r2SCAN predicts that Bi6CdNb3O18 in P1 has a total spin moment M_spin with spin–orbit coupling (SOC) of 1.00 μB per formula unit.
r2SCAN+rVV10 gives Ba6Sb2NSe in P21/c a total spin moment M_spin with spin–orbit coupling (SOC) of 0.97 μB per formula unit.
r2SCAN gives Ga₆Ir₇Zr₄ in Im-3m, #229 a total spin moment M_spin with spin–orbit coupling (SOC) of 0.00 μB per formula unit.
r2SCAN+rVV10 predicts that SnPdBa₂ in R3m, #160 has a total spin moment M_spin with spin–orbit coupling (SOC) of 0.33 μB per formula unit.